Simulation summary

[HSE06-D3(BJ)//r2SCAN+rVV10] silicon (100)-(2×1) surface, dimer dangling bonds each saturated by one H, reaction Si-H* + Sb(NMe2)3 → Si-Sb(NMe2)2* + HNMe2 (ligand exchange on a hydrogen-ended surface), 1.18 nm² surface cell (remark: not checked against measurements): E_ads of the unreacted molecule (negative = bound) = -0.83 eV, reaction energy ΔE, separated reactants → separated products = -1.03 eV, energy of reaction from isolated reactants to adsorbed products, before any product desorbs = -0.82 eV